DFT results

Zn4Ir2La3 in C2/m
functional: r2SCAN meta-GGA
formation energy: -0.6 eV per atom

Na2Ca2C3O9 in Amm2
functional: r2SCAN meta-GGA
electrons per atom (filled shells, C 2p): 1.4
band centre from the valence band top (filled shells, C 2p): -5.88 eV
electrons per atom (filled shells, O 2p): 4.9
band centre from the valence band top (filled shells, O 2p): -3.06 eV

Y4Ir2Zn in R-3m
functional: r2SCAN meta-GGA
reflectance (450 nm): 37 %
reflectance (550 nm): 40 %
reflectance (633 nm): 45 %
reflectance (650 nm): 46 %

Rh2Ca2Ge in C2/c
functional: r2SCAN meta-GGA
interband ε2 (3 eV): 10
interband ε2 (5 eV): 4.9

VRbCl2F in P4/mmm
functional: r2SCAN+U shifted to the HSE06 gap
refractive index at 589 nm (across c): 1.74
refractive index at 589 nm (along c): 1.65

BaRbAsS4 in P2_1/m
functional: r2SCAN+rVV10
elastic constant (C46): -1.8 GPa

K2NiF4-type MgRb2F4
functional: r2SCAN meta-GGA
shear modulus: 22.9 GPa
Young's modulus: 59.0 GPa
Poisson ratio: 0.29
density: 3.98 g/cm³
hydrostatic bulk modulus: 47.0 GPa
universal anisotropy index: 1.1

NiFeScSi2 in I-4m2
functional: r2SCAN meta-GGA
nearest neighbours (Fe–Si): 2.25 Å
nearest neighbours (Ni–Si): 2.25 Å
nearest neighbours (Sc–Si): 2.96 Å